Calculations on the point defect P_B in Pt3B (P6_322) (substitution level 1/6) with HSE12 yield an electronic DOS in a window of about ±0.4 eV centered on the Fermi energy of 0.248 states/eV per atom.